Computed values

With r2SCAN, we obtain for Ba₂CoKN [P4/mmm, No. 123] a volume of 26.6 Å³/atom.
With MACE-MPA-0 (machine-learned potential), we obtain for In6Ga2N [Fm-3m] an energy of formation of 0.20 eV/atom.
With optB88-vdW, we obtain for NaSbO3 [Cmcm] (+2% uniaxial strain along [010]) (remark: doubtful) a hole mass (harmonic mean over directions) of 1.680 m_e.
With HSE06, we obtain for Pb3Mg2Se5 [R-3m] (+2% biaxial strain in the (11-20) plane) a calculated smallest direct gap of 1.168 eV, an energy relative to the unstrained cell of 5.910 meV/atom and a mean in-plane stress, positive in tension of 1.831 GPa.
With r2SCAN, we obtain for rock-salt yttrium monoantimonide [Fm3̄m, No. 225] a bulk modulus of 64 GPa. In experiments on it, the bulk modulus is 66 GPa (NaCl type).
Calculations on AlSBr [P3m1, No. 156] with HSE06+D3 yield a calculated band gap of 3.65 eV.
With PBEsol, we obtain for NbCrN [P4/nmm, No. 129] (+0.8% biaxial strain in the (100) plane) a calculated band gap of 0.00 eV.
Calculations on Sr₆AsP₂At₃ [C2/m, No. 12] (+2% uniaxial strain along [100]) with vdW-DF2 yield a calculated smallest direct gap of 1.504 eV.
With r2SCAN+rVV10, we obtain for Tl₂SnF₂Cl₄ [C2/m, No. 12] (+1% biaxial strain in the (001) plane) a lattice constant a of 9.102 Å, a lattice constant b of 9.948 Å, a lattice constant c of 6.627 Å, a density of 5.355 g/cm³, a mean distance to the nearest neighbour of 2.393 Å and a shortest distance from Tl to its first shell of neighbours of 2.906 Å.
Calculations on Mg2Ga6N [Fm-3m] with rMS-RPBEl yield a volume of 18.1 Å³/atom.
Calculations on Rb3BiAs6Se12 [P-3] (on the lattice of K3BiAs6Se12) with HSE06 yield a mean electron mass of 0.36 m_e.
With EV93, we obtain for Ga₂S₂Te [I4₁md, No. 109] (-1% biaxial strain in the (110) plane) (remark: doubtful) a hole mass (harmonic mean over directions) of 1.772 m_e.